Simulation summary

DFT-PBEsol predicts that a Ti13Pt19N6(110) slab (#221) has a specific surface energy of 2.29 J/m².
DFT (r2SCAN) gives a LiCuMgSnS4(123) slab (#82) (remark: may be polar) a specific surface energy of 0.66 J/m².
DFT (r2SCAN) predicts that a Sr3Pt2(10-10) slab (#148) has a specific surface energy of 0.65 J/m².
DFT-PBEsol gives a Ta3VAsP3(111) slab (#25) a specific surface energy of 2.50 J/m².
DFT (r2SCAN) gives a Ta7Nb2Pb2(001) slab (#139) a specific surface energy of 0.18 J/m².
DFT (r2SCAN) gives a TlMg24Cd7PS31(11-20) slab (#160) a specific surface energy of 0.63 J/m².
DFT (r2SCAN) predicts that a PdCd15Ge8Si8P32(211) slab (#82) (remark: may be polar) has a specific surface energy of 0.85 J/m².
DFT (r2SCAN) gives a Fe3RuPd12(001) slab (#123) a specific surface energy of 1.86 J/m².
DFT (r2SCAN) gives a Ga2O3(11-20) slab (#169) a specific surface energy of 1.13 J/m².
DFT (r2SCAN) predicts that a B20 FeSi(221) slab has a specific surface energy of 2.26 J/m².
r2SCAN+U predicts that a NiAl4GeO9(100) slab (#9) (remark: may be polar) has a specific surface energy of 1.83 J/m².
r2SCAN+rVV10 predicts that the (0001) surface of LiGe10MoTe8Se4 (P3m1) (remark: may be polar) has a specific surface energy of 0.36 J/m².